formula	space group	functional	computed minimum direct band gap (G0W0+SOC) [eV]	computed energy of the minimum direct gap above E_g in G₀W₀ with SO coupling [eV]
BaTe3	P-421m, No. 113	G0W0 from r²SCAN (with r²SCAN's spin-orbit coupling added)	1.62	0.00